Computed values

Q: What does DFT-HSE06 give for a H_S center in orthorhombic Sb2S3 (on the 4c site with 3 Sb neighbours at a mean 2.75 Å)?
A: The distance between H and its nearest neighbor Sb in the +1 charge state is 1.73 Å, the distance of the H atom from the lattice site, charge +1 is 0.83 Å, the distance between H and its nearest neighbor Sb in the -1 charge state is 1.74 Å and the distance of the H atom from the lattice site, charge -1 is 1.18 Å.

Q: What does DFT-r2SCAN give for HfO2 (polar orthorhombic, No. 29) doped with Sr and Ta on 3.12% and 6.25% of the cation sites respectively (stress-free, one quasi-random Hf29Ta2SrO64 cell, single domain, axis 1 the long one and 3 along the polarization as counted from fluorite) (remark: not checked against measurements)?
A: The stiffness coefficient C44 is 93 GPa, the stiffness coefficient C55 is 88 GPa and the stiffness coefficient C66 is 131 GPa.

Task: estimate the LAK on r²SCAN geometries result for an O atom (bonded to 2 In and 2 Zn; 3.59 Å from the defect) at interstitial H (charge +1; as a hydroxyl; nearest metals In at 2.7 Å, In at 2.8 Å, In at 3.0 Å, Ga at 3.2 Å and Ga at 3.3 Å) in low-density amorphous InGaZnO4 (5.53 g/cm³) (remark: such values missed their lab check; a learned potential made the glass; includes a lasting rearrangement of the glass).
Answer: ¹⁷O QCC (C_Q) -1.66 MHz

Q: What does DFT-r2SCAN give for a C vacancy near the interface of nitrided SiO2 on the polar faces of 4H-SiC (0.8 Å into the 4H-SiC from interface 2, the C face, (000-1), of 4H-SiC against nitrided SiO2, at a site bonded to 1 O + 3 Si) (remark: one site in one model; a metastable level in HSE06; the same calculation in HSE06 missed its lab check)?
A: The E_t − E_v (+1/0), 4H-SiC is 0.44 eV.

Task: estimate the harmonic transition-state theory on rev-vdW-DF2 result for the reaction ScI* + H* → Sc* + HI* on Sc/Si-terminated ScSi(010) (axes c < a < b) (remark: this method missed its lab check on barriers; a lower minimum lies just before the saddle; the saddle is mainly another motion than the bond's breaking).
Answer: log10 of the forward reaction rate per site in s⁻¹ at unit coverages and 200 °C -15.9, log10 of the forward reaction rate per site in s⁻¹ at unit coverages and 300 °C -10.7 and log10 of the forward reaction rate per site in s⁻¹ at unit coverages and 400 °C -7.1

Q: What does HISS + one-dimensional multiphonon theory with HSE06 coupling give for the (Ca_Al + V_Al) complex in AlN (net spin 2 μB at charge +2 and 1 μB at charge +1) (remark: the same atoms are lower as another defect; such values missed their lab check badly, and real capture can be far faster)?
A: The direct nonradiative multiphonon hole capture cross section at T = 300 K, initial charge state +1 is 2.3e-18 cm².

Task: estimate the ωB97M-V/C-PCM//B3LYP-D4 result for the aqueous cleavage of the Si-C bond of Si(OH)2F-CH2SiH3 (a cluster model of SiC or SiCO) by HF with H3O⁺ (3 further explicit waters, etchant at 1 mol/L, its parts already together, associative path) (remark: this method missed its lab check).
Answer: reactant-complex free energy at 25 °C, referenced to the free reactants 29.2 kJ/mol, ΔG_TS1 referenced to the separate reactants (Si–F bond making and H transfer, T = 25 °C) 60.5 kJ/mol, Gibbs free energy change for forming the intermediate adduct from the separated reactants at 25 °C 48.1 kJ/mol, Gibbs free energy of TS2 (Si–C bond cleavage with H transfer) relative to the separated reactants at 25 °C 152.8 kJ/mol and Gibbs free energy change from the separated reactants to the product complex at 25 °C -58.1 kJ/mol

Q: What does HSE06 on r²SCAN geometries give for a Zn atom (neighbours O at 1.81, 1.89 and 2.01 Å; nearest metal Zn at 2.70 Å; 2.38 Å from the defect) at an O vacancy (charge +2; the missing O was bonded to 4 Zn; nearest metals Zn at 2.4 Å, Zn at 2.8 Å, Zn at 3.0 Å, Zn at 3.1 Å and Ga at 3.6 Å) in amorphous oxide with a metal composition of In:Ga:Zn = 1:3:6 (remark: such values missed their lab check; a learned potential made the glass; includes a lasting rearrangement of the glass)?
A: The ⁶⁷Zn NMR quadrupolar coupling parameter C_Q is 53.0 MHz and the electric field gradient asymmetry parameter is 0.77.

Task: estimate the RPBE//rev-vdW-DF2 result for SiHCl3* → SiHCl2* + Cl* on the Si-terminated tetragonal MoSi2(112) surface with 1.8 C6H6/nm² preadsorbed (1.65 nm² cell) (remark: not checked against measurements; an adsorbed state may be short-lived).
Answer: surface reaction energy ΔE, each adsorbate in its own cell -0.77 eV

Task: estimate the DFT-PBEsol result for diffusion of the Al vacancy along the coincidence interface of Al-terminated θ-CuAl2(001) with N-terminated WC-type TaN(0001) (matched at 3:15 surface cells, rotated by 15°, TaN strained by 0.1% and -3.7%) (remark: the same calculation in r2SCAN missed its lab check; an idealized interface).
Answer: ΔE_seg (reference: same defect in bulk CuAl2, negative = segregation favored) -0.92 eV

Q: What does rev-vdW-DF2 give for CN adsorbed on Ni-terminated δ-Ni2Si(100) (axes b < a < c) precovered with 7.6 Si per nm² (1.05 nm² cell)?
A: The d_min(C–Ni), adsorbate C to surface Ni is 1.90 Å, the d_min(C–Si), adsorbate C to surface Si is 1.92 Å, the d_min(N–Si), adsorbate N to surface Si is 1.88 Å and the C–N bond distance in the adsorbate is 1.25 Å.

Q: What does TASK on r²SCAN+rVV10 geometries give for 2H-MoS2 (P63/mmc) with Te on 1% of the S sites (3.7×10²⁰ cm⁻³) (bulk layered crystal, periodic array of neutral dopants, at the undoped r2SCAN+rVV10 lattice, no spin-orbit coupling) (remark: not checked against measurements; the band edge that is followed isn't the host's outermost in this method)?
A: The theoretical band gap E_g of the undoped host is 1.226 eV.

Q: What does DFT-r2SCAN give for diamond-structure Si (Fd-3m) in which S replaces 1.56% of the atoms (N_S = 7.7×10²⁰ cm⁻³) (periodic array of neutral dopants, at the undoped r2SCAN lattice) (remark: not checked against measurements)?
A: The theoretical strain-only band gap change ΔE_g on doping is -0.002 eV.

Q: What does r²SCAN+rVV10 give for a single In adatom on clean MgO(100) (remark: this method missed its lab check on metal adatoms)?
A: The atomic adsorption energy with respect to the isolated atom (negative means binding) is -0.890 eV.

Task: estimate the RPBE on r²SCAN geometries result for germanium diffusing by the vacancy mechanism in Ni2Al3 (P-3m1) (on Al's site, paired with a vacancy of Al) (remark: not checked against measurements).
Answer: vacancy–solute binding energy, positive for attraction 0.20 eV

Q: What does PBEsol on r²SCAN+rVV10 geometries give for a (10-10)-cut slab of B4 (wurtzite, P63mc) AlN with 6 cationic layers and vacuum on both sides (3×2 cell, bare, doped with 1 Sc for Al per 92 Å² cell, dopants in the second cation layer) (remark: not checked against measurements)?
A: The solution energy (taking up rock-salt ScN and giving off wurtzite AlN) is 1.132 eV per Sc and the vacuum-level step change ΔΔE_vac (doped minus undoped, dopant side minus opposite side) is -0.11 eV.